formula	symmetry	case	theory	remark	result
InGaNSb	P3m1	12 GPa	r²SCAN	-	near-Fermi-level density of states (DOS, window half-width ≈ 0.2 eV) 0.261 states/eV per atom
Zr3Ti3GaBi2	P-62m	(0001) biaxial strain, ε = +2.4%	LAK	-	near-Fermi-level density of states (DOS, window half-width ≈ 0.2 eV) 0.368 states/eV per atom
ordered In0.5Al0.5Sb	Cm	keeping the GaAlSb2 lattice	r²SCAN	-	near-Fermi-level density of states (DOS, window half-width ≈ 0.2 eV) 0.356 states/eV per atom; avg. Fermi velocity vF 9.961 10⁵ m/s
PtAlIn	P4/nmm	+2.25% strain along the [100] axis, no transverse cell relaxation	r2SCAN-L	-	near-Fermi-level density of states (DOS, window half-width ≈ 0.2 eV) 0.397 states/eV per atom; strain energy Es 4.342 meV/atom; tension-positive uniaxial stress 3.364 GPa
Y8ON	C2	+3% biaxial strain in the (010) plane, other dimensions held	vdW-DF2	-	near-Fermi-level density of states (DOS, window half-width ≈ 0.2 eV) 1.429 states/eV per atom
Sc3CoGa3Ge2	P-62m	-	r2SCAN+rVV10	-	near-Fermi-level density of states (DOS, window half-width ≈ 0.2 eV) 0.278 states/eV per atom
Hf3Rh2PdAl3	P-62m	-3% (0001) biaxial strain, out-of-plane dimension fixed	mBEEF	-	near-Fermi-level density of states (DOS, window half-width ≈ 0.2 eV) 0.417 states/eV per atom
Ca4Ni4Pb	C2/m	-	HISS	-	near-Fermi-level density of states (DOS, window half-width ≈ 0.2 eV) 0.372 states/eV per atom
Al2CuInO5	P3m1	-	revTPSS	-	near-Fermi-level density of states (DOS, window half-width ≈ 0.2 eV) 0.432 states/eV per atom; electron spin polarization in an energy window around EF -63.76 %; maximum site-projected spin moment 0.133 μ_B
Pd2AuSn4	R-3m	2.5 GPa	MS-PBEl	-	near-Fermi-level density of states (DOS, window half-width ≈ 0.2 eV) 0.327 states/eV per atom
TiFe2Al	P4/mmm	-2.25% biaxial strain in the (100) plane	PBEsol	-	near-Fermi-level density of states (DOS, window half-width ≈ 0.2 eV) 1.074 states/eV per atom; avg. Fermi velocity vF 2.053 10⁵ m/s; electron spin polarization in an energy window around EF -46.85 %; maximum site-projected spin moment 0.349 μ_B; strain energy Es 14.19 meV/atom; mean in-plane stress σ∥ (positive = tensile) -8.727 GPa
SrPtGa6	P4/mmm	-	PBEsol	-	near-Fermi-level density of states (DOS, window half-width ≈ 0.2 eV) 0.288 states/eV per atom
InGaAlAs3	I4mm	-	r2SCAN-L	-	near-Fermi-level density of states (DOS, window half-width ≈ 0.2 eV) 0.331 states/eV per atom
CoPtAl6	P-6m2	-	LDA	-	near-Fermi-level density of states (DOS, window half-width ≈ 0.2 eV) 0.346 states/eV per atom
Ni4Cu3	I4/mmm	keeping the Zn4Cu3 lattice	r²SCAN	-	near-Fermi-level density of states (DOS, window half-width ≈ 0.2 eV) 0.858 states/eV per atom; electron spin polarization in an energy window around EF -61.05 %; maximum site-projected spin moment 0.722 μ_B
NbAlCo	P63/mmc	keeping the NbRuCo lattice	HSE06	doubtful: the cells may be in different spin or electronic states, so their differences needn't come from the stated change	near-Fermi-level density of states (DOS, window half-width ≈ 0.2 eV) 0.406 states/eV per atom
IrRh6In	P4/mmm	+1.5% uniaxial strain parallel to [001]	r²SCAN	-	near-Fermi-level density of states (DOS, window half-width ≈ 0.2 eV) 0.858 states/eV per atom; strain energy Es 2.359 meV/atom; tension-positive uniaxial stress 3.670 GPa
Au2Pb	Fm-3m	-	AM05	-	near-Fermi-level density of states (DOS, window half-width ≈ 0.2 eV) 0.412 states/eV per atom; avg. Fermi velocity vF 9.597 10⁵ m/s
TaZn7	Fm-3m	-	WC	-	near-Fermi-level density of states (DOS, window half-width ≈ 0.2 eV) 0.286 states/eV per atom
L12 YPt3	-	-	rev-vdW-DF2	-	near-Fermi-level density of states (DOS, window half-width ≈ 0.2 eV) 0.757 states/eV per atom
W5Mn3	I4/mmm	on the lattice of Fe5Mn3	PBEsol	-	near-Fermi-level density of states (DOS, window half-width ≈ 0.2 eV) 0.826 states/eV per atom; GH 229.3 GPa; modulus of elasticity (Hill average) 627.4 GPa; c11 1124 GPa; c12 585.5 GPa; c13 665.2 GPa
VZrS2Se2	P-3m1	3 GPa	LDA	doubtful: the average over energy may be far from the value at the Fermi level itself, and can even change the other way	near-Fermi-level density of states (DOS, window half-width ≈ 0.2 eV) 0.446 states/eV per atom; electron spin polarization in an energy window around EF 8.15 %
Sn2TiTe2Se4	C2/m	(001) biaxial strain, ε = -3%	r2SCAN+rVV10	-	near-Fermi-level density of states (DOS, window half-width ≈ 0.2 eV) 0.368 states/eV per atom; strain energy Es 13.78 meV/atom; mean in-plane stress σ∥ (positive = tensile) -2.755 GPa
PtCu3Al6	P3m1	(0001) biaxial strain, ε = +2.4%	HSE06	-	near-Fermi-level density of states (DOS, window half-width ≈ 0.2 eV) 0.218 states/eV per atom
NbSiSe	P4/nmm	-	SOGGA	-	near-Fermi-level density of states (DOS, window half-width ≈ 0.2 eV) 0.450 states/eV per atom
Sr2Cu2CdO2Se2	I4/mmm	keeping the Sr2Cu2ZnO2Se2 lattice	r²SCAN	-	near-Fermi-level density of states (DOS, window half-width ≈ 0.2 eV) 0.017 states/eV per atom
fluorite-type PtSn2	-	(111) biaxial strain, ε = -1.5%	optB88-vdW	-	near-Fermi-level density of states (DOS, window half-width ≈ 0.2 eV) 0.378 states/eV per atom; avg. Fermi velocity vF 8.585 10⁵ m/s; strain energy Es 4.207 meV/atom; mean in-plane stress σ∥ (positive = tensile) -1.745 GPa
PdAuIn	I4mm	-	LDA	-	near-Fermi-level density of states (DOS, window half-width ≈ 0.2 eV) 0.373 states/eV per atom; avg. Fermi velocity vF 10.05 10⁵ m/s
MgAuSb	F-43m	-	HSEsol	-	near-Fermi-level density of states (DOS, window half-width ≈ 0.2 eV) 0.098 states/eV per atom
EuGe2P2	R-3m	-	BEEF-vdW	-	near-Fermi-level density of states (DOS, window half-width ≈ 0.2 eV) 0.435 states/eV per atom; electron spin polarization in an energy window around EF 92.96 %; maximum site-projected spin moment 6.610 μ_B
V2Co	I4/mcm	-	SG4	-	near-Fermi-level density of states (DOS, window half-width ≈ 0.2 eV) 1.111 states/eV per atom
TiTaNiCu2	P4/nmm	-	BLYP	doubtful	near-Fermi-level density of states (DOS, window half-width ≈ 0.2 eV) 0.667 states/eV per atom